Computed values

When AuZn3 [P-6m2] is calculated with LAK (remark: doubtful), the ⟨vF⟩ is 11.57 10⁵ m/s.
We ran r²SCAN on awaruite (FeNi3) (+1.5% uniaxial deformation along [001], cell otherwise fixed) (remark: doubtful) and found that its ⟨vF⟩ is 3.842 10⁵ m/s.